First-principles data

At the HSE06 level, an O vacancy with Mg in place of Hf beside it near the interface of amorphous HfO2 on amorphous In2O3 (z = 0.6 Å into amorphous In₂O₃, with z = 0 at interface 1) (remark: one site in one model) shows a net spin moment (charge state -1) of 1 μB and a largest Hirshfeld spin of one atom, on In (charge state -1) of 0.33 μB.
According to G0W0@ωB97X-D3(BJ)//ωB97X-D3(BJ), gaseous BMe2(SiCl3) (name: dimethyl(trichlorosilyl)borane) (remark: not checked against measurements) has a binding energy of occupied level 13 (counted from the highest, with levels of like energy grouped) of 22.6 eV, a binding energy of occupied level 14 (counted from the highest, with levels of like energy grouped) of 23.5 eV, a binding energy of occupied level 15 (counted from the highest, with levels of like energy grouped) of 25.2 eV and a binding energy of occupied level 16 (counted from the highest, with levels of like energy grouped) of 26.2 eV.
At the r2SCAN level, Cl substituting for Si at the coincidence interface of B20 CoSi(001) with Ru(0001) (one solute atom per 0.96 nm², matched at 5:15 surface cells, rotated by 11.6°, Ru strained by 2.5% and -1.4%) (remark: not checked against measurements; an idealized interface, with no sites tried inside the Ru; r2SCAN probably overstates its magnetism; may not be fully relaxed; the host has moments that may be an artifact; the interface was relaxed in a higher electronic state; the conductor would break within itself first) shows a free-surface segregation energy from a substitutional site in bulk CoSi (negative if bound) (solute on the Ru fracture surface) of -5.34 eV.
At the rev-vdW-DF2 level, CH₂OH on Ru(101̄5) with 2.4 Me-amd nm⁻² preadsorbed (1.69 nm² cell, Me-amd: N,N'-dimethylacetamidinate) shows a net Bader charge on the adsorbate of -0.30 e, a work function change on adsorption of 0.02 eV and a highest harmonic wavenumber of the adsorbate of 3309 cm-1.